Calculated properties

rev-vdW-DF2 gives the decomposition of *CCHC to *CHC and *C on C-modified Rh(111) (C adatom coverage 4.0 nm⁻²) (surface cell area 1.01 nm²) (remark: the layer rearranges into a higher form than its reference, and a lower one may exist) a C-C distance in the transition state (breaking bond) of 2.19 Å, a magnitude of the transition state's imaginary frequency (rigid slab) of 285 cm-1, a net Bader charge on the adsorbate in the transition state of -0.61 e and a zero-point correction to the forward barrier of -0.10 eV.
rev-vdW-DF2 gives CH₃C(CH)CH₂* dissociating to CH₃CCH₂* + CH* on Al/Cu-terminated η2 CuAl(001) in the b < c < a axis convention a C-C distance in the transition state (breaking bond) of 2.20 Å, a magnitude of the transition state's imaginary frequency (rigid slab) of 384 cm-1, a net Bader charge on the adsorbate in the transition state of -2.59 e and a zero-point correction to the forward barrier of -0.10 eV.
rev-vdW-DF2 predicts that the dissociation step *CH₂C → *CH₂ + *C on the (110) facet of CoSi₂ terminated by both Co and Si has a C-C distance in the transition state (breaking bond) of 2.04 Å, a magnitude of the transition state's imaginary frequency (rigid slab) of 271 cm-1, a net Bader charge on the adsorbate in the transition state of -2.07 e and a zero-point correction to the forward barrier of -0.07 eV.
rev-vdW-DF2 predicts that the reaction CH2C(CH2)N* → CH2CN* + CH2* on Si-terminated NiSi2(111) precovered with 15.6 Si per nm² (1.15 nm² cell) (remark: the surface itself rearranges; the barrier may be too low, as DFT didn't follow the whole path) has a C-C distance in the transition state (breaking bond) of 2.77 Å, a magnitude of the transition state's imaginary frequency (rigid slab) of 216 cm-1, a net Bader charge on the adsorbate in the transition state of -1.90 e and a zero-point correction to the forward barrier of -0.15 eV.